| Formula | Symmetry | Case | Theory | Remark | Result |
|---|---|---|---|---|---|
| SbVC$_2$ | - | 2D slab | DFT (PBE) | - | theoretical band gap 0.59 eV |
| CsKH6SnO6 | R3 | - | SCAN | - | volume 11.6 A^3/atom |
| ScBN2 | P-6m2 | on the lattice of AlBN2 | rev-vdW-DF2 | - | mean distance to the closest neighbouring atom 1.660 Å; mean distance d$_{avg}$ of the 3 nearest atoms from the Sc site 1.660 Å |
| SrCa$_2$MgGe$_2$ | #31 | - | DFT (r2SCAN) | doubtful: it includes the strain energy of another functional's geometry | formation energy from the elements -0.57 eV atom⁻¹ |
| ScLuAl$_2$S$_6$ | #14 | - | DFT (r2SCAN) | - | volume 20.1 A^3/atom |
| demicheleite-(Br) (bismuth sulfobromide) | - | (100) in-plane biaxial strain of -3% | PBE+D3(BJ) | - | longest center-to-vertex distance in the S coordination polyhedron 2.708 Å; perpendicular strain ε$_⊥$ along the (100) normal 2.528 % |
| half-Heusler VFeSb | - | - | DFT (PBEsol) | - | formation energy from the elements -0.27 eV atom⁻¹ |
| WMo$_3$O$_{12}$ | #6 | - | rVV10 | - | theoretical smallest direct gap 2.328 eV |